{"compound": "low-density amorphous InGaZnO4 (4.75 g/cm³)", "system": "Zn atom (bonded to 4 O; 3.52 Å from the defect) at an O vacancy holding one H (charge +1; as H on metal; the missing O was bonded to 2 In, 1 Ga and 1 Zn; nearest metals Ga at 2.0 Å, In at 2.0 Å, In at 2.5 Å, Zn at 2.8 Å and Zn at 3.5 Å)", "method": "r²SCAN", "remark": "such values missed their lab check; a learned potential made the glass", "quadrupole coupling C_Q of ⁶⁷Zn [MHz]": -18.5, "field-gradient asymmetry η": 0.86}
{"compound": "amorphous In-Ga-Zn-O (In:Ga:Zn = 1:1:4)", "system": "Zn atom (bonded to 4 O; 2.20 Å from the defect) at interstitial H (charge -1; as a hydroxyl; nearest metals Zn at 2.2 Å, Zn at 2.3 Å, In at 2.5 Å, Zn at 2.7 Å and Zn at 2.9 Å)", "method": "r²SCAN", "remark": "such values missed their lab check; a learned potential made the glass; metals trap two of the electrons, and in HSE06 such forms are almost never as stable as charge +1; includes a lasting rearrangement of the glass", "quadrupole coupling C_Q of ⁶⁷Zn [MHz]": -22.4, "field-gradient asymmetry η": 0.45}